DFT results

[HSE06 at r2SCAN's lattice] bixbyite scandium(III) oxide, H-Zr pair (H(i)–Zr(Sc)), defect charge 0, C1 point symmetry: d(H–Zr) at the defect (80-atom host supercell, 1 k-point) = 2.014 Å